Calculated properties

| crystal | symmetry | method | remark | energy of formation [eV/atom] |
|---|---|---|---|---|
| TiSn2TaSe3S5 | Pm | SOGGA | doubtful: it includes the strain energy of another functional's geometry | -0.70 |